Simulation summary

p(2×2) asymmetric-dimer reconstruction of clean Si(100), surface Si atom (bonded to H and 3 Si; 0.3 Å below the adsorbate-free surface's top heavy atom) beside reacted HCl (split into Cl (on Si) and H (on Si)), adsorption density 0.85 nm⁻² by r2SCAN ΔSCF on r2SCAN+rVV10 geometries (remark: other products may be lower) => BE(Si 2p3/2) relative to E_vac of the surface prior to adsorption (single-line experimental calibration) 104.58 eV, ΔEB(Si 2p3/2) relative to the substrate line 0.34 eV, Si 2p3/2 XPS shift due to initial-state effects, measured from the substrate's own peak 0.11 eV, screening component of the substrate-referenced silicon 2p3/2 binding-energy shift 0.23 eV
dried amorphous SiO2, with strained, exposed Si and 1.4 free OH per nm², surface Si atom (bonded to 3 O, and to F of the adsorbate; 1.5 Å below the adsorbate-free surface's top heavy atom) beside reacted XeF2 (split into FXe (on O) and F (on Si)), coverage 0.69 per nm² by HSE06 ΔSCF on r2SCAN+rVV10 geometries (remark: its lab check passed, but had no case like this; one small patch, and a learned potential made the glass; the surface is metastable, as it has a lower form; other products may be lower) => BE(Si 2p3/2) relative to E_vac of the surface prior to adsorption (single-line experimental calibration) 109.43 eV, ΔEB(Si 2p3/2) relative to the substrate line 0.58 eV